r2SCAN+rVV10 and r2SCAN predicts that In₄CdP₄S in R3m, No. 160 has a hole-polaron mass m_pol of 0.75 m_0.
r2SCAN+rVV10 and r2SCAN predicts that In₂MgTe₂Se₂ in C2, No. 5 has a hole-polaron mass m_pol of 0.50 m_0.
r2SCAN+rVV10 and r2SCAN gives BiSeBr in Pnma, No. 62 a hole-polaron mass m_pol of 1.4 m_0.
r2SCAN+rVV10 and r2SCAN gives the strontium calcium tin telluride SrCa₂SnTe₄ in P2/m, No. 10 a hole-polaron mass m_pol of 2.9 m_0.
r2SCAN+rVV10 and r2SCAN gives Ga3AsTeSe2 in Cm a hole-polaron mass m_pol of 0.42 m_0.
r²SCAN predicts that the beryllium zinc tin arsenide BeZnSn₂As₄ in I4̄, No. 82 has a hole-polaron mass m_pol of 0.29 m_0.
r2SCAN+rVV10 and r2SCAN predicts that In₂SbP in I4̄2d, No. 122 has a hole-polaron mass m_pol of 0.28 m_0.
r2SCAN+rVV10 and r2SCAN gives CdI2-type ZrSe₂ a hole-polaron mass m_pol of 0.90 m_0.
r²SCAN predicts that Ca₃BN₃ in P4/mmm, No. 123 has a hole-polaron mass m_pol of 1.6 m_0.
r2SCAN+rVV10 and r2SCAN predicts that Ag3CuIn4Te8 in P-4 has a hole-polaron mass m_pol of 0.46 m_0.
r²SCAN predicts that Nb4Co5As5 in I-4 has a hole-polaron mass m_pol of 4.5 m_0.
r²SCAN gives Ba3Bi2TeO9 in P-3c1 a hole-polaron mass m_pol of 3.1 m_0.
r²SCAN predicts that Ge₅Si₁₁ in P1, No. 1 has a hole-polaron mass m_pol of 0.27 m_0.
r²SCAN gives the bismuth zinc vanadium oxide BiZn₂VO₆ in P1̄, No. 2 a hole-polaron mass m_pol of 15 m_0.
r2SCAN+rVV10 and r2SCAN gives the platinum sulfide PtS₂ in R3̄m, No. 166 a hole-polaron mass m_pol of 1.3 m_0.
r2SCAN+rVV10 and r2SCAN gives PdAu2F6 in P-1 a hole-polaron mass m_pol of 8.1 m_0.
r²SCAN gives La2TeF4 in R-3m a hole-polaron mass m_pol of 3.1 m_0.
r2SCAN+rVV10 and r2SCAN predicts that the cadmium beryllium selenide Cd₄BeSe₅ in I4̄, No. 82 has a hole-polaron mass m_pol of 0.93 m_0.
r²SCAN predicts that ScWN3 in P21/m has a hole-polaron mass m_pol of 1.1 m_0.
r2SCAN+rVV10 and r2SCAN gives Bi₂Sr₃Te₂S₄ in R3̄m, No. 166 a hole-polaron mass m_pol of 1.7 m_0.
r²SCAN gives paracostibite CoSbS a hole-polaron mass m_pol of 0.55 m_0.
r2SCAN+rVV10 and r2SCAN predicts that MgCdSn2P4 in I-4 has a hole-polaron mass m_pol of 0.55 m_0.
r²SCAN gives phenacite (Be₂SiO₄) a hole-polaron mass m_pol of 12 m_0.
r2SCAN+rVV10 and r2SCAN predicts that ZnAg₂SiTe₄ in I4̄, No. 82 has a hole-polaron mass m_pol of 0.34 m_0.